Computed values

compound; space group; case; theory; remark; result
ordered Hf₀.₇₅Zr₀.₂₅N; P6₃/mmc; F in an interstitial position; DFT-r2SCAN; -; "E_bind (single F interstitial) 1.47 eV; excess volume of the cell with one added F atom over the pristine cell 10.1 Å^3; Δμ_tot of the cell upon incorporation of a single F atom 0.00 μ_B"
PbO2; Pnma; interstitial F; DFT-r2SCAN; with one O atom pushed out of its site, with the framework broken; E_bind (single F interstitial) 1.45 eV
Zr₇O₈N₄; P1; F in an interstitial position; DFT-r2SCAN; -; "E_bind (single F interstitial) 1.95 eV; excess volume of the cell with one added F atom over the pristine cell 4.4 Å^3; Δμ_tot of the cell upon incorporation of a single F atom 1 μ_B"
Sc3SbTe3; I4132; interstitial F; r2SCAN+rVV10; -; "E_bind (single F interstitial) 2.72 eV; excess volume of the cell with one added F atom over the pristine cell 21.0 Å^3; Δμ_tot of the cell upon incorporation of a single F atom 0.00 μ_B"